DFT results

r2SCAN+rVV10 predicts that melt-quenched amorphous tantalum aluminum germanium oxide (Ta0.6Al0.24Ge0.16O2.18) (remark: a learned potential made the glass) has a harmonic heat capacity (100 K) of 0.143 J/(g K), a harmonic heat capacity (150 K) of 0.214 J/(g K), a harmonic heat capacity (200 K) of 0.271 J/(g K), a harmonic heat capacity (250 K) of 0.315 J/(g K), a harmonic heat capacity (300 K) of 0.349 J/(g K) and a harmonic heat capacity (400 K) of 0.396 J/(g K).